Simulation summary

Compound  Case  Theory  Remark  Result
a free-standing (100) film of 8 cation layers cut from tetragonal (P42/nmc) Hf0.5Zr0.5O2  indexed on a 3.6 × 3.6 × 5.2 Å cell, Hf and Zr in alternate planes, with 3 HF taken up on each face per 37 Å² cell  r²SCAN+rVV10  not checked against measurements; it may have no barrier to the lower form; sensitive to the arrangement of H; only metastable; the k-mesh can miss a band edge  electron affinity (E_vac − bulk EC), higher-E_vac face 3.08 eV; EA (bulk band edge, lower-vacuum-level surface) 2.57 eV
unsupported 7-cation-layer (101) slab cleaved from ferroelectric o-ZrO2 (Pca21)  bare slab, polar direction along c  HSE06 on r²SCAN+rVV10 geometries  not checked against measurements; it may have no barrier to the lower form; only metastable; the k-mesh can miss a band edge  electron affinity from the bulk CBM at the positive polar surface 0.68 eV
slab model of the tetragonal HfO2 (110) surface (P42/nmc, free-standing, 12 cation layers)  3.6 x 3.6 x 5.2 Å reference cell for hkl, uncovered surfaces  r²SCAN+rVV10  not checked against measurements; it may have no barrier to the lower form; only metastable; the k-mesh can miss a band edge  mean electron affinity χ of the two faces, referenced to the bulk conduction band minimum 2.79 eV